Simulation summary

CaReO4 [Cmcm, #63]
functional: r2SCAN
modulus of elasticity in shear: 80 GPa
Young modulus: 203 GPa

VFe7RuPd [P4mm]
functional: r2SCAN
modulus of elasticity in shear: 73 GPa
Young modulus: 192 GPa

ordered CsSe0.5S0.5 [P21/c, #14]
functional: r2SCAN+rVV10
modulus of elasticity in shear: 6 GPa
Young modulus: 15 GPa

Zr4InN [P2/m, #10]
functional: r2SCAN
modulus of elasticity in shear: 55 GPa
Young modulus: 143 GPa

NbMo2Ga2B4 [Immm, #71]
functional: r2SCAN
modulus of elasticity in shear: 164 GPa
Young modulus: 403 GPa

ScHf9N12 [C2/m, #12]
functional: r2SCAN
modulus of elasticity in shear: 161 GPa
Young modulus: 391 GPa

NaTi3Ru3AlBi [I-4m2, #119]
functional: r2SCAN
modulus of elasticity in shear: 45 GPa
Young modulus: 114 GPa

Nb5V7O30 [Pm, #6]
functional: r2SCAN+rVV10
modulus of elasticity in shear: 50 GPa
Young modulus: 134 GPa

TaNbO5 [Cm, #8]
functional: r2SCAN+rVV10
modulus of elasticity in shear: 60 GPa
Young modulus: 162 GPa

SrCa3Hf4O12 [Pmc21, #26]
functional: r2SCAN
modulus of elasticity in shear: 100 GPa
Young modulus: 250 GPa

pyrochlore Bi2Ru2O7
functional: PBEsol
modulus of elasticity in shear: 100 GPa
Young modulus: 256 GPa

BaAl2Ge2 [P-3m1, #164]
functional: r2SCAN
modulus of elasticity in shear: 40 GPa
Young modulus: 97 GPa

In5Ga2N7 [P21, #4]
functional: r2SCAN
modulus of elasticity in shear: 69 GPa
Young modulus: 180 GPa

NbZnAlGe [I-4m2, #119]
functional: PBEsol
modulus of elasticity in shear: 86 GPa
Young modulus: 214 GPa

Ce2Ta4C5 [C2/m, #12]
functional: r2SCAN
modulus of elasticity in shear: 140 GPa
Young modulus: 344 GPa

MoTe7S4O27F [P1]
functional: r2SCAN+rVV10
modulus of elasticity in shear: 21 GPa
Young modulus: 52 GPa